Simulation summary

HSE06 ΔSCF on r2SCAN+rVV10 geometries gives a C atom (in C12H15HfO; bonded to H, 2 C and Hf; one of 8 alike) of the adsorbed product of the step O-Hf(MeCp)2(OMe)* + H2O + H2O → O-Hf(MeCp)2(OH)* + MeOH + H2O (earlier: Hf(MeCp)2Me(OMe) binds at O-H and loses Me as CH4) on OH-terminated α-cristobalite SiO2(101) bearing 4.9 single Si–OH groups per square nanometer (coverage 0.61 per nm²) (remark: its lab check passed, but had no case like this; the product may have lower forms) a C 1s BE (vs. E_vac of the adsorbate-free surface, one-point calibration to experiment) of 290.32 eV.